1. MnMo$_{5}$ [P4/mmm], (1 1 2) surface: r2SCAN surface energy 3.04 J/m2
2. AlFe$_{14}$Ti [Cmmm]: r2SCAN volume 12.0 Å³/atom